compound & space group & system & functional & calculated lowest direct bandgap [eV] & lab value \\
\hline
NaLaHf2O6 & P4/mmm & - & hybrid DFT (HSE06) & 5.313 & - \\
GeSb2Se2Te2 & - & two-dimensional (2D) nanosheet, biaxially strained in plane by -0.75% & HSE06@PBE & 1.071 & - \\
frankdicksonite (barium fluoride) & - & - & HSE06@PBE & 8.732 & smallest direct gap = 11.0 eV (fluorite, single crystal, Γ15-Γ1 interband transition, above exciton peak, reflection spectra) \\
ScInYN3 & #164 & - & DFT (PBEsol) & 0.877 & - \\
Li5SbO & F-43m & on the lattice of Li5BiO & DFT (PBE) & 0.575 & - \\
Cd3Hg3SSe5 & #156 & - & HSEsol & 0.344 & - \\
CdSnF6 & #148 & +3% (0001) biaxial strain & PBE0 & 6.675 & - \\
Na2TaNbO6 & #83 & +2% (001) biaxial strain & HSE06@PBE & 3.920 & - \\
Al2SeS & - & sheet, +1% biaxial strain in its plane & HSE06@PBE & 3.441 & - \\
Sc2GaAlN4 & #44 & uniaxially strained by +1.5% along [010], zero transverse strain & DFT (PBEsol) & 0.665 & - \\
GeSn3Si2N8 & #5 & +1.5% (001) biaxial strain & HSE06@PBE & 2.415 & - \\
β-tin nitride & #176 & - & hybrid DFT (HSE06) & 1.373 & Sn3N4 (γ, spinel, Fd-3m): band gap = 1.55 eV \\
In3BN4 & #8 & - & mBJ & 0.887 & - \\
Cs2PbO3 & #63 & - & DFT (PBE) & 1.601 & - \\
Ba2SnTiO6 & #166 & in the Pb2SnTiO6 lattice & MS2 & 3.281 & - \\
Ge3Si3N8 & R3 & +2.25% biaxial strain in the (0001) plane, other dimensions held & PBE0@PBE & 4.461 & - \\